| Formula | Symmetry | Theory | Magnetic moment per atom [μB per atom] | experimental value |
|---|---|---|---|---|
| Mn5Ru | C2/m | r2SCAN | 0.00 | - |
| F<sub>8</sub>FrPu<sub>2</sub> | C2/m | r2SCAN+U | 0.82 | - |
| Rb2AcNpTe4 | P2/m | r2SCAN+rVV10 | 0.00 | - |
| In<sub>5</sub>Sc<sub>3</sub> | Cmmm | r2SCAN | 0.00 | - |
| V2NiPd8 | C2/m | r2SCAN | 0.22 | - |
| CrRu<sub>6</sub>Sc<sub>5</sub> | Immm | r2SCAN | 0.12 | - |
| Cs<sub>2</sub>MnRhS<sub>4</sub> | C2/c | r2SCAN+rVV10 | 0.00 | - |
| Na2CdCoO4 | I-4 | r2SCAN+U | 0.00 | - |
| Br<sub>5</sub>CaInMn | C2/c | r2SCAN+U+rVV10 | 0.00 | - |
| bcc Fe | - | r2SCAN | 2.65 | saturation moment per atom = 2.2 μB (bcc, 0 K) |
| CdCe<sub>6</sub>S<sub>14</sub>Si<sub>2</sub> | P3 | r2SCAN | 0.26 | - |
| Br<sub>8</sub>Hg<sub>3</sub>Mn | R-3m | r2SCAN+U+rVV10 | 0.00 | - |
| K4Cu3F10 | I4/mmm | r2SCAN+U | 0.00 | - |
| F<sub>6</sub>GeNi | R-3 | r2SCAN+U | 0.00 | - |
| Y2CuN | Cmcm | r2SCAN | 0.07 | - |
| Ba<sub>2</sub>MnSe<sub>3</sub> | Pnma | r2SCAN+rVV10 | 0.00 | - |